First-principles data

## In₄Al₄PNAs₆ (I4̄2m, tetragonal)
r2SCAN meta-GGA results
volume per atom: 23.4 Å³/atom

## Sr₃Au₃Al₂ (P2₁/m, monoclinic)
r2SCAN meta-GGA results
length of lattice vector a: 4.597 Å
unit cell dimension b: 15.22 Å
unit-cell parameter c: 6.324 Å

## Cu₄AlInS₆ (Cm, monoclinic)
HSE06 hybrid DFT results
electronic density of states near the Fermi level (within about 0.4 eV): 0.406 states/eV per atom
mixing energy relative to Cu₂AlS₃ and Cu₂InS₃ in the Imm2 structure: 4.575 meV per atom

## Pd₂In₃ (P3̄m1, trigonal), substitutional Ni impurity at the In site (NiIn) (6-fold site), substituted fraction x = 1/18
BEEF-vdW results
electronic density of states near the Fermi level (within about 0.4 eV): 0.443 states/eV per atom

## In₆WO₁₂ (R3̄, rhombohedral), substitutional N impurity at the O site (NO) (4-fold site), x_N = 8.33%
PBE0@PBE results
remark: doubtful: differences from other cells or methods may come from unequal k-meshes, smearings or other settings
max. atomic spin moment m_s: 0.276 μB

## TaIr₅ (Cmmm, orthorhombic), (010) surface, t_film = 5.8 Å
PET-OMat-S (machine-learned potential) results
surface energy γ: 2.48 J/m2

## Ti₂ZnN MAX phase
DFT (PBEsol) results
electronic density of states near the Fermi level (within about 0.4 eV): 0.540 states/eV per atom

## YAlSi₂ (P3̄m1, trigonal), (101̄1) surface, t_film = 6.7 Å
vdW-DF2 results
work function: 4.12 eV

## Ca₂CoCuO₄ (Cmmm, orthorhombic)
PBEsol+SOC results
electronic density of states near the Fermi level (within about 0.4 eV): 0.515 states/eV per atom
max. atomic spin moment m_s: 2.338 μB
largest magnitude of the atomic orbital moment μ_L: 0.334 μB

## ceria (ceric oxide) (Fm3̄m, cubic), (111) surface, t_film = 6.2 Å
CHGNet 0.3.0 (machine-learned potential) results
surface energy γ: 0.60 J/m2
observed: CeO2 (Fm-3m): mean surface energy = 0.86 J/m² (surface enthalpy, hydrated surface, averaged over facets, calorimetry on nanoparticles)

## CuAgSn₂Zn₂Mn₂Se₈ (C2, monoclinic)
DFT-LDA results
electronic density of states near the Fermi level (within about 0.4 eV): 0.228 states/eV per atom
spin polarization near E_F: -3.57 %
max. atomic spin moment m_s: 4.383 μB

## GaAlNAs (P2221), neutral Al vacancy, 32-atom cell
HSE06 hybrid DFT results
electronic density of states near the Fermi level (within about 0.4 eV): 0.138 states/eV per atom

## FrRbMnF₅ (Pmmm, orthorhombic)
RS-DDH results
calculated widest DOS gap near the Fermi level E_F: 6.799 eV
calculated E_gap (HOMO-LUMO): 6.799 eV
max. atomic spin moment m_s: 3.764 μB

## Sc₂Zn₂Sn, thin (100)-oriented layer, around 10 Å in thickness, indices relative to the ordered structure's axes, outermost Sc exchanged for Hf
v2-sregTM results
work function: 4.03 eV

## RhPtPdSn (Pmmm), neutral Pt-on-Rh antisite, 32-atom cell, from the pure elements
DFT (PBEsol) results
defect formation energy: -0.29 eV

## Ti₄NiAgAl₆ (Imm2, orthorhombic)
r2SCAN meta-GGA results
electronic density of states near the Fermi level (within about 0.4 eV): 0.641 states/eV per atom